Sb8Te3Se2S7 (Pm, #6) was studied in PBE+D3(BJ), where its m_e* equals 0.29 m₀.